Simulation summary

Compound  Space group  System  Method  Result
LaIn2Sn  P4/mmm  -  PET-MAD-S 1.6 (machine-learned potential)  bulk modulus 42 GPa
tetragonal RhPtAl2  P4/mmm  using the RhNiAl2 cell parameters  GGA-PBE  mean distance to the nearest neighbour 2.545 Å; mean distance from the Pt site to its 8 nearest neighbours 2.582 Å
rhombohedral MgZnO2  R-3m  -2% uniaxial strain parallel to [0001]  rigid-ion Morse (force field)  volume 9 Å³ per atom
NbSSe  -  two-dimensional structure  GGA-PBE  lowest optical phonon at the zone centre (negative if imaginary) 151.8 cm⁻¹